First-principles data

formula	space group	case	functional	remark	result
amorphous Ga-Zn-O with Ga:Zn = 1:1	-	36 Ga atoms, quenched structure 4, no defects	DFT-r2SCAN	not checked against measurements; a learned potential made the glass	average initial-state chemical shift in Ga 1s binding energy for the 28 sites that are 4-fold coordinated by oxygen, referenced to the mean over all gallium sites 0.01 eV; average initial-state chemical shift in Ga 1s binding energy for the 8 sites that are 5-fold coordinated by oxygen, referenced to the mean over all gallium sites -0.04 eV
bare Mo(110) substrate	-	ordered monolayer of the phosphonic acid C7H9O3P (R-PO(OH)2 → RPO3H* + ½ H2, R = benzyl), 4.77 molecules/nm², 2 per cell	BEEF-vdW on rev-vdW-DF2 geometries	this kind of calculation missed its lab check; such changes were mostly too negative	WF shift vs. uncoated substrate -2.15 eV
one Ne atom on free-standing monolayer 1H-MoS2 lacking two S atoms, one from each face and as near each other as possible	-	translocation transition state	rev-vdW-DF2 on r2SCAN+rVV10 geometries	bonds of the sheet break open	total spin moment Ms 2 μB; largest antiparallel atomic moment, magnitude in the PAW sphere 0.83 μB; m_max in the PAW sphere 1.32 μB
h-BN	-	H_i-B_N, at the measured lattice, charge -1, atom: N with 3 B at 1.42 to 1.46 Å, 2.6 Å from the defect	PBEsol ΔSCF on r2SCAN geometries	such values missed their lab check	N 1s core-level binding energy shift from the defect-free crystal -1.33 eV
rutile SnO2	P42/mnm	Ag on Sn's site, charge 0, spin 1/2, about C2h symmetry, nucleus: Sn with 6 O at 2.05 to 2.09 Å, 3.71 Å from the atom with the most spin, mean of 2 alike	PBEsol on HSE06 geometries	-	net unpaired spin inside the atomic Voronoi polyhedron 0.001 electrons
cleavage of Hf-O in Hf(OH)3-OZr(OH)3 (cluster model for doped/mixed HfO2) by H3PO4, in water	-	3 additional explicit H₂O, etchant at 1 mol L⁻¹, path starting with binding of the new group at the metal center	ωB97M-V/SMD//B3LYP-D4	this method missed its lab check; in ωB97M-V/SMD it lies below a neighboring minimum, so is no barrier from that side; a structure keeps a stray imaginary mode; includes the metal's uptake of water; the metal may hold too few waters; forms with a further bridge, which can be much lower, were left out	free energy of the hydrogen-transfer transition state TS2 with respect to the isolated reactants at 25 °C -114.2 kJ/mol
gaseous GaMe(NH2)	-	name: amido(methyl)gallium	binary-encounter-Bethe (BEB) theory on G0W0 levels//ωB97X-D3(BJ)	not checked against measurements	total electron impact ionisation cross-section at 8 eV 0.0632 Å²; total electron impact ionisation cross-section at 10 eV 0.403 Å²; total electron impact ionisation cross-section at 12 eV 1.00 Å²; total electron impact ionisation cross-section at 15 eV 2.05 Å²; total electron impact ionisation cross-section at 20 eV 4.15 Å²; total electron impact ionisation cross-section at 30 eV 6.93 Å²
In-Ga-Zn oxide (amorphous, 2:1:3 metal atomic ratio)	-	O atom (bonded to 2 In and 2 Zn; 3.63 Å from the defect) at an O vacancy holding two H (charge +2; as one H on metal and a hydroxyl; the missing O was bonded to 2 In and 2 Zn; nearest metals In at 2.1 Å, In at 2.2 Å, Zn at 2.6 Å, Zn at 3.1 Å and Zn at 3.2 Å)	DFT-r2SCAN	not checked against measurements; a learned potential made the glass; without the cell's charged background, about 0.2 eV higher per unit of positive charge; with the core hole its sign may differ	initial-state chemical shift of the O 1s binding energy from its mean in the defect-free film 0.01 eV; initial-state O 1s core-level shift (CLS) from the same atom's binding energy in the pristine structure 0.05 eV
gas-phase ligand exchange TiHCpCl2 + BH3 → TiH2CpCl + BH2Cl	-	-	collision-limit rate theory on CCSD(T)//ωB97X-D3(BJ)	not checked against measurements; no saddle was found, and the real rate may be far lower; the pair may be trapped as a complex	base-10 logarithm of an upper limit to the limiting high-pressure rate constant k∞ in cm³ molecule⁻¹ s⁻¹ at 100 °C -22.2; base-10 logarithm of an upper limit to the limiting high-pressure rate constant k∞ in cm³ molecule⁻¹ s⁻¹ at 200 °C -19.2; base-10 logarithm of an upper limit to the limiting high-pressure rate constant k∞ in cm³ molecule⁻¹ s⁻¹ at 300 °C -17.3; base-10 logarithm of an upper limit to the limiting high-pressure rate constant k∞ in cm³ molecule⁻¹ s⁻¹ at 400 °C -15.9
the reaction Ni(CH2CHCH2)(Cp)* → Ni(Cp)* + CH2CHCH2* on Al/Ni-terminated NiAl(110) precovered with 5.3 CH3 per nm²	-	0.94 nm² cell	harmonic transition-state theory on RPBE//rev-vdW-DF2	DFT didn't follow the whole path; may be too fast, as any rise to the separated fragments isn't counted; the reactant is unbound in this method, so this means little	log10 of the forward rate coefficient in s⁻¹ at 200 °C -5.2; log10 of the forward rate coefficient in s⁻¹ at 300 °C -2.0; log10 of the forward rate coefficient in s⁻¹ at 400 °C 0.2
In-Ga-Zn oxide (amorphous, 1:4:1 metal atomic ratio)	-	Ga atom (bonded to 5 O; 3.77 Å from the defect) at an O vacancy (charge +2; the missing O was bonded to 2 Ga and 1 Zn; nearest metals Ga at 1.6 Å, Ga at 2.4 Å, Zn at 2.7 Å, Ga at 3.0 Å and Ga at 3.5 Å)	LAK on r2SCAN geometries	such values missed their lab check; a learned potential made the glass; includes a lasting rearrangement of the glass	C_Q (e²qQ/h) of ⁷¹Ga -12.0 MHz
second transition state in the aqueous cleavage of the Ge-O bond of Ge(OH)3-OH by acid hydrolysis with H3O⁺	-	3 further explicit waters, etchant at 1 mol/L, associative path; at this point: Ge-O breaks and H transfer	ωB97M-V/SMD//B3LYP-D4	-	Wiberg bond index of the Ge–O bond to the leaving group 0.31; central Ge atomic charge (IAO) 1.75 e; partial charge on the leaving oxygen from intrinsic atomic orbital analysis -0.70 e
the aqueous cleavage of the Ge-Si bond of GeH2(SiH3)-SiH3 (a cluster model of SiGe) by HF2⁻	-	6 further explicit waters, etchant at 1 mol/L, direct path with no adduct	ωB97M-V/SMD//B3LYP-D4	this method missed its lab check; the change with temperature is unreliable; ωB97M-V's barriers for Ge and SiGe are far above those from measured etch rates	overall free-energy barrier ΔG‡ (80 °C, largest climb from the reactants or any earlier minimum) 169.8 kJ/mol; log10 of the per-bond transition state theory rate in s⁻¹ at 80 °C in 1 M etchant -12.2
gaseous GeF(NH2)3	-	name: triaminofluorogermane	binary-encounter-Bethe (BEB) theory on G0W0 levels//ωB97X-D3(BJ)	not checked against measurements	peak position of the electron-impact ionization cross section 82 eV
amorphous SiO2 surface with OH at an areal density of 4.1 nm⁻²	-	N atom (in C7H11HfN; bonded to 2 C and Hf; accepting an H bond from O) of the adsorbed product of the step O-H* + O-Hf(C5H5)(NMe2)2* → (O)2Hf(C5H5)(NMe2)* + HNMe2 (earlier: HfCp(NMe2)3 binds at O-H and loses NMe2 as HNMe2), adsorbate coverage of 0.69 per nm²	r2SCAN ΔSCF on r2SCAN+rVV10 geometries	not checked against measurements; one small patch, and a learned potential made the glass; the surface is metastable, as it has a lower form; the product may have lower forms	core-level N 1s binding-energy shift relative to N bonded to 2 C and Hf in gaseous HfCp(NMe2)3, a mean over 3 such atoms 1.00 eV; ΔEIS(N 1s) relative to N bonded to 2 C and Hf in gaseous HfCp(NMe2)3, averaged over 3 such atoms 1.49 eV; screening part of the nitrogen 1s chemical shift, ref. N bound to 2 C and Hf in gaseous (C5H5)Hf(NMe2)3, averaged over 3 such atoms -0.49 eV
Mo3Si	Pm-3n, #223	gallium diffusing by the vacancy mechanism, Mo-site substitutional–vacancy pair, vacancy also on the Mo site	RPBE on r2SCAN geometries	the same calculation in r2SCAN missed its lab check; an upper bound	extrinsic diffusion activation energy (fixed vacancy concentration) 1.62 eV